DFT results

Formula & Symmetry & Functional & Mean atomic volume [Å3/atom] \\
\hline
Ir$_{3}$Mn$_{2}$O$_{8}$ & P4$_{3}$32 & r²SCAN+U & 12.3 \\